Simulation summary

- In2Si5 [#166]: PET-OMat-S (machine-learned potential) second-order elastic constant C11 49.04 GPa, second-order elastic constant C12 45.62 GPa, second-order elastic constant C13 30.94 GPa, second-order elastic constant C33 44.86 GPa, second-order elastic constant C44 6.78 GPa
- CoGe2 [#64], +2% uniaxial strain along [100]: r2SCAN longest Co–neighbour distance in the first coordination sphere 2.567 Å, mean lateral strain ε_lat -0.496 %